First-principles data

| crystal | space group | theory | remark | magnetic moment per atom [μB/atom] |
|---|---|---|---|---|
| cubic LuRh₇ | Fm3̄m | r2SCAN | - | 0.00 |
| orthorhombic FeAlSi₂ | Cmcm | r2SCAN | - | 0.00 |
| tetragonal LaBiSb | P4/nmm | r²SCAN+rVV10 | - | 0.00 |
| ZrNiAl-type LaPdSn | - | r2SCAN | - | 0.00 |
| hexagonal Cu₂AgSn | P6₃/mmc | r2SCAN | - | 0.00 |
| tetragonal TlGaTe₂ | I4/mcm | r2SCAN | - | 0.00 |
| trigonal BaCu₂GeS₄ | P3₁21 | r2SCAN | - | 0.00 |
| triclinic Hg₃Cd₈NbSe₁₂ | P1 | r²SCAN+rVV10 | - | 0.00 |
| hexagonal Fe₃SnGe₂ | P6/mmm | r2SCAN | - | 0.00 |
| cubic Hf₇Pd₁₆PtSn₈ | Fm3̄m | r2SCAN | - | 0.00 |
| Ba15SrMn8I48 | P1 | r²SCAN+U+rVV10 | the magnetic order is undecided | 0.14 |
| cubic In₃₂BP₃₁ | P4̄3m | r²SCAN+rVV10 | - | 0.00 |
| hexagonal ScCd₂ | P6/mmm | r2SCAN | - | 0.15 |
| cubic BaPtAs | P2₁3 | r2SCAN | - | 0.00 |
| Fe2Ga3 | P-3m1 | PBEsol | - | 0.00 |
| bytízite (Cu₃SbSe₃) | - | r2SCAN | - | 0.00 |
| A15 Nb3Al | Pm-3n | r²SCAN+rVV10 | - | 0.00 |
| Ba4PdO6 | R-3c | r2SCAN | - | 0.00 |
| MnNi5 | Cmmm | r2SCAN | - | 1.17 |
| tetragonal Bi₂O₂Se | I4/mmm | vdW-DF-cx | - | 0.00 |
| Cs2Pd3S4 | Fmmm | r²SCAN+rVV10 | - | 0.00 |
| orthorhombic TaNb₂O₇F | Cmmm | HSE06 | - | 0.00 |
| orthorhombic Gd₂MgO₄ | Pnma | r2SCAN | - | 0.00 |
| monoclinic Mg₂GaSbN₄ | Pc | r²SCAN+rVV10 | - | 0.00 |